According to HSE06, the (11-20) surface of Mg2Cd3S4Te (R3m) (4.2 Å film) has a CBM depth below vacuum of 3.28 eV. According to PBEsol, a (11-20) slab of trigonal Fe₃Co₅ (P3m1) (film thickness 4.9 Å) has a work function φ of 4.29 eV. According to r²SCAN+D3(BJ), a (001) slab of monoclinic IrBiO₄ (P2₁/c) (film thickness 3.7 Å) has an E_vac − E_VBM of 5.49 eV. According to optB88-vdW, a Ge atom occupying a S lattice site (site 4 of 6) in triclinic niobium trisulfide (1/24 substitution) (remark: doubtful: it includes the strain energy of another functional's geometry) has a substitution energy E_sub of 2.51 eV. At the OFR2 level, the (100) surface of YCuSi3 (P2/m) (7.9 Å film) (remark: doubtful: it includes the strain energy of another functional's geometry) shows a γ_surf of 1.29 J/m^2. At the r2SCAN level, YPdAuIn (F-43m) shows a DOS within ~0.4 eV of E_F of 0.467 states/eV per atom. According to HSE06, orthorhombic Fr₂PdSe₂ (Immm) has an a-axis lattice constant of 3.891 Å, a b-axis lattice constant of 7.989 Å and a unit-cell parameter c of 10.97 Å. According to r2SCAN, a (001) slab of monoclinic In₂Al (C2/c) (film thickness 11.1 Å) has a work function φ of 4.02 eV.